Simulation summary

## amorphous indium gallium zinc oxide with an atomic ratio of In:Ga:Zn = 1:1:2, metal with the most spin at interstitial H (charge 0; with a neutral H atom or a hole on O)
LAK on r2SCAN geometries results
remark: a learned potential made the glass; the isotropic part lacks core polarization; such forms are almost never the stable ones; some sites aren't minima in HSE06; most sites ionize in HSE06
isotropic ⁶⁷Zn hyperfine coupling (mean over 10 sites where that is Zn): -38.0 MHz
isotropic ⁶⁷Zn hyperfine coupling (lowest of 10 sites where that is Zn): -62.0 MHz
isotropic ⁶⁷Zn hyperfine coupling (highest of 10 sites where that is Zn): -4.0 MHz
scatter (1σ) of the isotropic ⁶⁷Zn hyperfine coupling (over 10 sites where that is Zn): 19 MHz
isotropic ⁶⁷Zn hyperfine coupling (mean over the 3 sites where it's bonded to 3 O and 1 H): -32.0 MHz
isotropic ⁶⁷Zn hyperfine coupling (mean over the 5 sites where it's bonded to 4 O and 1 H): -48.0 MHz

## zinc monoxide, copper atom occupying a zinc lattice site
DD-RSH-CAM results
remark: less sure for a partly filled d or f shell; the host's gap may be too wide; this method missed its lab check
(+/0) charge transition level above the VBM: 0.58 eV
(+/0) charge transition level below the CBM: 3.36 eV

## amorphous In-Ga-Zn oxide (In:Ga:Zn = 3:1:2), Ga atom (bonded to 4 O; to 5 O without the defect; 2.28 Å from the defect) at an O vacancy holding two H (charge 0; as two H on metals; the missing O was bonded to 2 In, 1 Ga and 1 Zn; nearest metals In at 2.1 Å, In at 2.1 Å, Ga at 2.3 Å, Zn at 2.8 Å and Ga at 3.3 Å)
HSE06 on r2SCAN geometries results
remark: such values missed their lab check; a learned potential made the glass; includes a lasting rearrangement of the glass
⁷¹Ga QCC (C_Q): 15.3 MHz

## diamond cubic Si in Fd-3m, Pd on Si's site next to interstitial H, net spin 1 μB at charge 0 and 0 μB at charge -1
HISS results
remark: the spin is unsure; this method missed its lab check
(0/−) charge transition level above the VBM: 1.04 eV
(0/−) charge transition level below the CBM: 0.39 eV

## iridium monosilicide in No. 62, interstitial nitrogen, most stable position, N coordination: 1 Si + 3 Ir, N source: N₂(g)
r²SCAN results
remark: not checked against measurements
solution energy E_sol excluding zero-point energy: 1.76 eV
ZPE-corrected solution energy: 1.80 eV

## surface step CH₂C(C)CHO* + O* → CH₂C(C)CO* + OH* on the (10-15) face of ruthenium
r2SCAN+rVV10//rev-vdW-DF2 results
remark: the same calculation in rev-vdW-DF2 missed its lab check
barrier height from the separately adsorbed reactants: 1.76 eV

## amorphous Al₂O₃ with 7.2×10¹⁴ F atoms/cm², reaction Al* + 3 F* + 3 HBr(g) → Al vacancy + AlBr3(g) + 3 HF(g) at a top Al atom (originally bonded to 2 O and 2 F), surface unit cell of 1.11 nm²
r2SCAN+rVV10 results
remark: this method missed its lab check on which materials etch; one patch of a glass that a learned potential made; the surface is metastable, as it has a lower form
overall reaction energy per atom removed: 3.99 eV

## gas-phase reaction HfF2(OH)2 → HfF(OH)2 + F
a collision-limit estimate on ωB97M-V//PBE0-D3(BJ) results
remark: not checked against measurements
upper-limit estimate of log10(k∞ / s⁻¹) at T = 200 °C: -56.6
upper-limit estimate of log10(k∞ / s⁻¹) at T = 300 °C: -43.8
upper-limit estimate of log10(k∞ / s⁻¹) at T = 400 °C: -34.9